Computed values

compound, symmetry, method, mean electron effective mass [m_e]
Ba2SnF6, Immm, PBEsol, 0.97
MgCdHgSe₃, Imm2, PBEsol, 0.06
ordered AlAs₀.₂Sb₀.₈, R3m, r2SCAN, 0.15
ordered MgS₀.₈Te₀.₂, I4̄m2, r2SCAN+D3(BJ), 0.32
La4Al3GaO12, P-1, r2SCAN, 0.82
LuAlCO, R-3m, r2SCAN, 0.37
Al₂SiS, I4̄2d, r2SCAN, 0.34
ordered Cd₀.₅Hg₀.₂₅Mg₀.₂₅S₀.₂₅Se₀.₇₅, Pm, PBEsol, 0.07
Fr₂KIBr₂, C2/m, r2SCAN+D3(BJ), 0.35
ordered Cs₀.₅Rb₀.₅SbS₀.₅Te₁.₅, P1, AM05, 1.06
RbH₂SI, Pmma, r2SCAN+D3(BJ)-ATM, 0.43
CsKRbIrH6, F-43m, BEEF-vdW, 0.62
LiLaNI, R3m, HSE06, 0.76
CsKAgAs, Ama2, PBEsol+D3(BJ), 0.71
LaScIn2O6, R-3, r2SCAN+rVV10, 0.41
ordered Mg₀.₂₅Cd₀.₂₅Zn₀.₅O, Cmmm, PBEsol, 0.18
SrAg₂S₂, P3̄m1, WC, 0.13
ordered NaCd₀.₅Zn₁.₅Al₀.₅Ga₀.₅Se₄, P1, PBEsol, 0.14
ordered NaCaP₀.₅As₀.₅, P4mm, PBEsol, 0.22
CaGaAlS₄, Cmcm, HSE06, 0.48
CsNaIn2Br4, P2/m, BLYP, 0.47
In₃Ga₃As₂P₄, Pmm2, PBEsol, 0.05
ordered Mg₀.₅Zn₀.₅BeSe₂, P4̄2m, r2SCAN, 0.24
BaSr₂O₃, Immm, PBEsol, 0.59
ordered Mg₀.₄Cd₀.₆S₀.₈Se₀.₂, R3m, PBEsol+D3(BJ), 0.15
LaGa₂Cu₃O₆, C2/m, r2SCAN, 0.54
LiCuInGaTe₄, I4̄, PBEsol, 0.10
Ge₂Bi₂STe₄, R3m, rVV10, 0.22
ordered Cs₀.₅Na₀.₅MgSb₀.₅As₀.₅, Imm2, r2SCAN, 0.18
CaSe3, Cmcm, HSE12s, 0.22
KMg4Sb3, R-3m, AK13, 0.39
ordered Cs₂Se₀.₅Te₀.₅, R3̄m, r2SCAN, 0.34